compound; symmetry; system; method; remark; result
alpha-quartz silicon dioxide; P3221, no. 154; V(O)–V(Si) center, charge -1, spin 1/2, about C1 symmetry, nucleus: Si with 4 O at 1.60 to 1.62 Å, 6.52 Å from the atom with the most spin; HSE06; the isotropic part lacks core polarization; "isotropic ²⁹Si hyperfine coupling a -1.57 MHz; axial ²⁹Si hyperfine coupling b (A∥ = a + 2b) -0.42 MHz"
2H-molybdenum(IV) sulfide; -; F(S)–O(S) center, 2H polytype, at the measured lattice, charge +1, atom: F with 3 Mo at 2.21 to 2.22 Å and 1 O at 2.38 Å, part of the defect; r2SCAN ΔSCF; such values missed their lab check, which had only other elements; "core-level F 1s binding-energy shift (relative to F on S's site at charge -1) 2.45 eV; initial-state part of the F 1s shift (relative to F on S's site at charge -1) 2.31 eV; final-state (screening) part of the F 1s shift (relative to F on S's site at charge -1) 0.14 eV"
diamond (carbon); -; Y(C) center, 1 × 10²⁰ cm⁻³ neutral defects, each with 1 unpaired spin, at 300 K within the RTA; PBEsol (partly with r2SCAN force constants) + T-matrix and Boltzmann transport; "the same calculation in r2SCAN missed its lab check; leaves out scattering by the defect's spin or reorientation; from a small supercell, whose images affect the defect strongly; rough, as an atom is too loosely held to be harmonic; rough, as its distortion may be an artifact of one k-point"; "phonon frequency (below which 50% of the heat is carried) 13 THz; phonon mean free path (below which 50% of the heat is carried) 94 nm"
the reaction AlClI2* → AlClI* + I* on Al-terminated Al3Ta(110); -; -; harmonic transition-state theory on RPBE//rev-vdW-DF2; -; "log10 of the forward rate constant in s⁻¹ (200 °C) 9.4; log10 of the forward rate constant in s⁻¹ (300 °C) 10.0; log10 of the forward rate constant in s⁻¹ (400 °C) 10.4; log10 of the backward rate constant in s⁻¹ (300 °C, per site at unit coverages) 11.2; log10 of the reaction probability per collision from the gas (300 °C) 0.0"
low-density a-InGaZnO4 (ρ = 4.75 g/cm³); -; "O atom (bonded to 1 In, 1 Ga and 1 Zn; 3.62 Å from the defect) at interstitial H (charge -1; as H on metal; nearest metals In at 1.8 Å, Ga at 3.0 Å, Ga at 3.0 Å, In at 3.0 Å and Zn at 3.1 Å)"; HSE06 on r2SCAN geometries; "such values missed their lab check; a learned potential made the glass; usually not the lowest form at this charge"; quadrupole coupling C_Q of ¹⁷O -4.58 MHz
clean Si(001)-(2×1) surface with Ge as the topmost atomic layer; -; reaction As (adatom) + Ge (top layer) → As (top layer) + Ge (adatom) (incorporation of an adatom), A = 2.36 nm² per surface cell; RPBE//r2SCAN+rVV10; not checked against measurements; incorporation energy (negative if favourable) -0.51 eV
GaN(0001), with three F for every four top Ga atoms; -; reaction Ga* + F* + Hhfac(g) → Ga(hfac)* + HF(g) at a top Ga atom (originally bonded to 3 N and 3 F), surface area of 1.40 nm² per cell; rev-vdW-DF2//r2SCAN+rVV10; "not checked against measurements; the polar slab has an unscreened field"; reaction energy of the ligand's uptake -1.07 eV
theta-aluminium oxide; -; F(O) center, ground-state configuration in each charge state; DD-r2SCAN; not checked against measurements; "relaxation volume (charge +1, Fermi level at the valence band top) 1.3 Å³; relaxation volume (charge +1, Fermi level at the conduction band bottom) 8.5 Å³; slope of the formation energy with tensile biaxial strain in the (001) plane (charge +1, Fermi level at the valence band top) -26 meV/%; slope of the formation energy with tensile strain under uniaxial stress along [100] (charge +1, Fermi level at the valence band top) 9 meV/%"
amorphous In-Ga-Zn oxide (In:Ga:Zn = 4:2:3); -; "O atom (bonded to 2 In and 2 Ga; 3.34 Å from the defect) at interstitial H (charge +1; as a hydroxyl; nearest metals Zn at 2.3 Å, Zn at 2.4 Å, In at 2.7 Å, In at 2.8 Å and Ga at 2.9 Å)"; r2SCAN; "not checked against measurements; a learned potential made the glass; the structure isn't a minimum in HSE06; includes a lasting rearrangement of the glass; without the cell's charged background, about 0.2 eV higher per unit of positive charge; with the core hole its sign may differ"; "initial-state O 1s binding-energy shift (relative to its element's mean in the defect-free film) 0.69 eV; initial-state O 1s binding-energy shift (relative to the same atom without the defect) 0.13 eV"
monoclinic Hf0.5Zr0.5O2 of space group P21/c doped with La (6.25% of cation sites) and Ga (6.25% of cation sites), compensated by vacancies on 3.12% of O sites; -; zero stress, one Hf14Zr14La2Ga2O62 special quasirandom structure (SQS); LDA; not checked against measurements; "shortest edge of the pseudocubic cell 5.080 Å; middle edge of the pseudocubic cell 5.155 Å; longest edge of the pseudocubic cell 5.235 Å"
interfacial Ti in the Ru(0001)/bcc-Ta(110) coincidence-lattice supercell; -; 1 solute per 0.76 nm², 6:5 surface unit cell match, twist angle 19.5°, Ta strain 0.2% and -1.8%; RPBE; "not checked against measurements; an idealized interface, with no sites tried inside the Ta"; segregation energy from a substitutional site in bulk Ru (negative if bound) (most stable site) -0.21 eV
La3ZrSb5; P63/mcm, no. 193; r2SCAN lattice parameters and atomic positions; PBEsol + Boltzmann transport with a constant relaxation time; "the same calculation in r2SCAN missed its lab check on Hall coefficients for a constant mean free path; without dispersion, so weakly bound layers or chains may lie too far apart; may not be converged; so anisotropic that a polycrystal's value can lie far from the mean"; "ordinary weak-field Hall coefficient at 295 K (negative if electron-like) (field along a) 10.2 ×10⁻¹⁰ m³/C; ordinary weak-field Hall coefficient at 295 K (negative if electron-like) (field along c) -8.88 ×10⁻¹⁰ m³/C; ordinary weak-field Hall coefficient at 295 K (negative if electron-like) (averaged over directions) 3.81 ×10⁻¹⁰ m³/C"
lone platinum adatom on suspended monolayer 1H-MoSe2 with a molybdenum monovacancy; -; -; RPBE on r2SCAN+rVV10 geometries; "not checked against measurements; leaving the opening costs more"; barrier to pass through the sheet from where it lands 0.16 eV
antiparallel (AP) bilayer with SnS2 above HfS2 in the sliding transition from initial AbC AcB to final AbC BaC stacking; -; bottom-up stacking notation, uppercase anions, strained into a commensurate 1×1 cell; LDA; "not checked against measurements; the LDA lacks long-range dispersion"; interlayer binding energy (in AbC AcB stacking) 11.31 meV/Å²
MgO(111) after surface hydroxylation, with 13.1 OH/nm² in bridging positions; -; "S atom (in CH3O3S; bonded to 3 O and C) of the adsorbed product of the step OH* + MeSO3H → O3SMe* + H2O, θ = 1.09 nm⁻²"; r2SCAN on r2SCAN+rVV10 geometries; the product may have lower forms; "Bader charge of S (ground state) 3.24 e; Bader charge of S (with the core hole, counting its charge) 2.38 e; adsorbate's gain of Bader electrons with the core hole (which overstates the charge transfer) 0.12"
the gas-phase reaction TaI5 + NH3 → TaI4(NH2) + HI; -; -; ωB97M-V; "not checked against measurements; the barrier from the reactants' complex may be much higher"; "activation enthalpy at 298 K (one step, from separated reactants) 27.6 kJ/mol; Gibbs energy of activation at 298 K and 1 bar (one step, from separated reactants) 73 kJ/mol; Gibbs energy of activation at 500 K and 1 bar (one step, from separated reactants) 105 kJ/mol; Gibbs energy of activation at 700 K and 1 bar (one step, from separated reactants) 136 kJ/mol; activation entropy at 298 K and 1 bar (one step, from separated reactants) -152 J/(mol K)"